Computed values

compound; space group; case; theory; remark; result; experiment
MgZrRuIn; #99; -; GGA-PBEsol; without LO-TO splitting; maximum zone-center phonon frequency (no LO-TO splitting) 299 cm^-1; -
TiSi2; Immm; -; GGA-PBE; -; "lattice parameter a 2.965 Å; b-axis length 3.413 Å; lattice parameter c 8.415 Å; density ρ 4.056 g/cm^3; mean nearest-neighbour (NN) spacing 2.644 Å"; TiSi2 (Fddd): density 4.07 g/cm³
Ni4AlAs3; #164; P-3m1 order with 12% unlike pairs; r2SCAN meta-GGA; -; D(E) averaged from about 0.4 eV below to about 0.4 eV above E_F 0.483 states/eV per atom; -
ScLuO3; #156; -; HSE06 hybrid DFT; -; calculated smallest direct gap 5.821 eV; -
Hf3ZrCN3; #160; +0.5% uniaxial strain along [0001]; r2SCAN meta-GGA; -; D(E) averaged from about 0.2 eV below to about 0.2 eV above E_F 0.279 states/eV per atom; -
Zn3SeTe2; #12; -; PET-MAD-S 1.6 (machine-learned potential); -; atomic volume 22.0 A^3/atom; -
Ti2NbN3; #139; +1.5% biaxial strain in the (001) plane; DFT-LDA; -; "D(E) averaged from about 0.2 eV below to about 0.2 eV above E_F 0.431 states/eV per atom; strain-induced change in total energy 9.800 meV/atom; mean biaxial stress (tension positive) 10.78 GPa"; -
tin disulfide (SnS2); -; ultrathin sheet, +3% biaxial strain in its plane; GGA-PBEsol; -; E_vac − E_CBM 5.49 eV; -